## pyrite-type PtN2, biaxially strained by -1% in the (111) plane
LDA results
remark: doubtful
mean electron effective mass: 0.85 electron masses

## rhombohedral In6MoO12 in R-3, rhombohedral
r2SCAN+D3(BJ) results
remark: doubtful
mean electron effective mass: 2.50 electron masses

## thortveitite-type In2Si2O7, at 3 GPa
HSE06 results
mean electron effective mass: 0.38 electron masses

## orthorhombic GaB3N4 in Imm2, orthorhombic, at 6 GPa
r2SCAN+D4 results
mean electron effective mass: 0.43 electron masses

## Ba3ZrTi2O9 in Amm2
PBEsol results
mean electron effective mass: 0.62 electron masses

## rhombohedral Sr3Bi2Se6 in R-3m, rhombohedral, +1.2% uniaxial strain parallel to [1-100]
r2SCAN+D3(BJ) results
mean electron effective mass: 0.30 electron masses

## CO2-III in Cmce
rVV10 results
mean electron effective mass: 0.71 electron masses

## monoclinic ordered In0.6Al0.4P0.2Sb0.8 in C2, monoclinic, biaxially strained by +1.5% in the (001) plane
PBEsol results
mean electron effective mass: 0.03 electron masses

## monoclinic S2As2O9 in P21/c, monoclinic
optB88-vdW results
mean electron effective mass: 1.50 electron masses

## tetragonal Pb4SnSe3Te2 in I4mm, tetragonal
AM05 results
mean electron effective mass: 0.33 electron masses

## tetragonal CaSnO3 in P4/mbm, tetragonal, constrained to the CaZrO3 lattice
PBEsol results
mean electron effective mass: 0.27 electron masses

## C18H4F4N4S4 in P-1, at 2 GPa
HSE06+D3 results
remark: doubtful
mean electron effective mass: 1.71 electron masses

## tetragonal Cu2HgTiS4 in I-42m, tetragonal, +2.25% uniaxial strain parallel to [100]
WC results
mean electron effective mass: 0.68 electron masses

## monoclinic C24H28N2O4 in C2/c, monoclinic, at 1 GPa
SCC-DFTB+LJ (tight binding) results
mean electron effective mass: 4.11 electron masses

## MgCu2HfTe4 in I-42m
HSE06 results
remark: doubtful
mean electron effective mass: 0.45 electron masses

## trigonal MnNiS2O8 in P-3m1, trigonal
PBEsol+U results
remark: doubtful
mean electron effective mass: 5.55 electron masses

## Mg3P2O8 in Cmce, on the lattice of Mg3V2O8
PBEsol results
mean electron effective mass: 0.41 electron masses

## orthorhombic In2AsPS6 in Pmmm, orthorhombic
PBEsol results
remark: doubtful
mean electron effective mass: 0.66 electron masses

## triclinic Mg2V2O7, +1% uniaxial strain parallel to [010]
r2SCAN results
mean electron effective mass: 6.00 electron masses

## MgZnS2 in Pmc21, -3.6% uniaxial strain along [010]
MS2 results
mean electron effective mass: 0.24 electron masses

## monoclinic CrSeBr in C2/m, monoclinic
LDA results
mean electron effective mass: 0.53 electron masses

## tetragonal Na2TlNbO4 in I-42m, tetragonal
LDA results
mean electron effective mass: 0.62 electron masses

## monoclinic ordered Sn0.5Ge0.5S0.5Se0.5 in Pm, monoclinic, +2.25% shear deformation between [100] and [001]
r2SCAN+rVV10 results
mean electron effective mass: 0.31 electron masses

## Fr2NiH4 in I4/mmm
r2SCAN results
mean electron effective mass: 0.51 electron masses